DFT results

With PET-OMat-S (machine-learned potential), we obtain for ordered Ta0.5Nb0.5Te4 [P422] a K0 of 28 GPa.

Calculations on Hg2SeTe2Zn [Imm2] with DFT-PBEsol yield a K0 of 48 GPa.

Calculations on Ge2O8SiSn [Imm2] with MACE-MPA-0+D3(BJ) (machine-learned potential) yield a K0 of 226 GPa.

Calculations on GeLi2Se3 [Cc] with PET-MAD-S 1.6 (machine-learned potential) yield a K0 of 30 GPa.

With PET-OMAD-S (machine-learned potential), we obtain for GeN8Si2Sn3 [Pm] a K0 of 145 GPa.

Calculations on Ag4Co3Cu8Ni [P3m1] with PET-OMat-S (machine-learned potential) yield a K0 of 132 GPa.

Calculations on Cr2Hf3N8Ti3 [Immm] with PET-OMat-S (machine-learned potential) yield a K0 of 247 GPa.

Calculations on AlBiNi2 [Pmn2_1] with PET-OMat-S (machine-learned potential) yield a K0 of 108 GPa.

With CHGNet 0.3.0 (machine-learned potential), we obtain for ordered Al0.5In0.5P [P-4m2] a K0 of 59 GPa.

Calculations on Al4BGaN8Sc2 [I-4m2] with PET-OMat-S (machine-learned potential) yield a K0 of 179 GPa.

With PET-MAD-S 1.6 (machine-learned potential), we obtain for AgCuSiSr [R3m] a K0 of 58 GPa.

With revPBE+D3(BJ), we obtain for Cs2Li2Br3Cl [P4mm] a K0 of 15 GPa.